Q: What does harmonic transition-state theory on optB88-vdW//rev-vdW-DF2 give for the reaction Cu(Me-amd)* → Cu* + Me-amd* on Al-terminated θ-CuAl2(001) precovered with 21.9 Cu per nm² (1.46 nm² cell, Me-amd: N,N'-dimethylacetamidinate) (remark: the same calculation in rev-vdW-DF2 missed its lab check on clean surfaces' barriers; the layer has a lower arrangement that the search missed; the barrier may be too high, as the path starts above the reactants' lowest state; the surface itself rearranges; counts from the reactant's rearranged layer; the top may be too high, as its layer is in a higher form than the reactant's; the layer is metastable; may be too fast, as any rise to the separated fragments isn't counted)?
A: The reactive sticking coefficient at 300 °C (log10) is 0.0.

Task: estimate the transition-state theory on PBEsol with r2SCAN+rVV10's prefactor result for one adsorbed C atom on an Mo(211) substrate (remark: the same calculation in r2SCAN+rVV10 missed its lab check on barriers).
Answer: adatom hop rate per path along the second-easiest diffusion direction at 25 °C 2.5e-07 s⁻¹, adatom hop rate per path along the second-easiest diffusion direction at 100 °C 0.0020 s⁻¹, adatom hop rate per path along the second-easiest diffusion direction at 250 °C 58 s⁻¹ and adatom hop rate per path along the second-easiest diffusion direction at 400 °C 17000 s⁻¹